CeGdCu₂O₂Se₂ (#99) | DFT-r2SCAN | valence-band hole effective mass within the ab plane 15 m_0